{"formula": "Hf₃IrCu₂ intermetallic", "sg": "P-3m1", "xc": "r2SCAN", "density [g/cm³]": 13.98, "energy above competing phases [meV/atom]": 29, "states at Fermi level [per eV per atom]": 0.72}